DFT results

PBE0@PBE run on MoSSe, isolated sheet, both in-plane lattice constants changed by +1% (remark: doubtful) finished: valence band maximum below the vacuum level = 5.79 eV